First-principles data

ordered Sn0.25Ge0.75O2 (space group C2/m, monoclinic) was studied in PBEsol, where its volume equals 10 Å³/atom.
ordered HfGa0.5Al0.5 (space group Cmmm, orthorhombic) (+1% biaxial strain parallel to (010)) was studied in PBE, where its lattice constant a equals 6.069 Å, its lattice constant b equals 8.135 Å, its lattice constant c equals 3.044 Å, its density equals 10.03 g/cm³, its mean distance to the nearest neighbour equals 2.959 Å and its shortest distance from Ga to its first shell of neighbours equals 2.959 Å.
Within LDA, Cd6 S1 Se1 Te4 (space group P3, trigonal) (uniaxially strained by +1.2% along [1-100]) is found to have an energy relative to the unstrained cell of 0.524 meV/atom and a uniaxial stress, positive in tension of 0.511 GPa.
In3 Na5 O4 (space group C2/m, monoclinic) was studied in SevenNet-0 (machine-learned potential), where its energy of formation equals -1.0 eV/atom.
Within PBE, a sheet of BiVBr6 (+2% uniaxial strain along a shortest lattice vector) is found to have a mean distance to the nearest neighbour of 2.601 Å, a height between the outermost atoms of 3.036 Å, a shortest distance from Bi to its first shell of neighbours of 2.875 Å, a longest distance from Bi to its first shell of neighbours of 2.897 Å and a transverse strain in the plane of -0.981 %.
Y2WO6 (space group Aea2) (on the lattice of Bi2WO6) was studied in PBEsol (remark: doubtful), where its mean electron mass equals 3.20 m_e.
Within PBE, ordered Sn0.5Ge0.5O2 (space group P21/c, monoclinic) (+3% biaxial (001) strain at constant perpendicular cell length) (remark: doubtful) is found to have an energy relative to the unstrained cell of 21.03 meV/atom.
Within PBE, Cr1 Cs1 P2 Se7 (space group C2, monoclinic) (at 0.5 GPa) is found to have a lattice constant a of 9.194 Å, a lattice constant b of 10.20 Å, a lattice constant c of 7.171 Å, a density of 3.985 g/cm³, a mean distance to the nearest neighbour of 2.384 Å and a shortest distance from P to its first shell of neighbours of 2.204 Å.